TiTa2 (space group P4_2/mnm, #136) was studied in r²SCAN, where its enthalpy of formation equals 0.04 eV per atom.

La5AuSn2 (space group Pbam, #55) was studied in r²SCAN, where its enthalpy of formation equals -0.79 eV per atom.

Within r²SCAN, Ce2Co12P7 (space group P-6, #174) is found to have an enthalpy of formation of -0.70 eV per atom.

CoRhGa2 (space group Fm-3m, #225) was studied in r²SCAN, where its enthalpy of formation equals -0.45 eV per atom.

Tl2Cu3(AsF6)F6 (space group R-3m, #166) was studied in r2SCAN+rVV10, where its enthalpy of formation equals -1.98 eV per atom.

Mn2AsTe2 (space group R-3m, #166) was studied in r2SCAN+rVV10, where its enthalpy of formation equals -0.39 eV per atom.

AlSnTaO6 (space group P-31c) was studied in r²SCAN, where its enthalpy of formation equals -2.69 eV per atom.

Within r²SCAN, NbRh5Ge (space group P4/mmm) is found to have an enthalpy of formation of -0.49 eV per atom.

Ag6Zn2Ga3 (space group R-3m, #166) was studied in r²SCAN, where its enthalpy of formation equals 0.02 eV per atom.

Within r²SCAN, Y5FeAu2 (space group Pbam) is found to have an enthalpy of formation of -0.39 eV per atom.

Within r²SCAN, La5NiZn2 (space group Pbam, #55) is found to have an enthalpy of formation of -0.22 eV per atom.

YMnGa6 (space group P4/mmm, #123) was studied in r²SCAN, where its enthalpy of formation equals -0.32 eV per atom.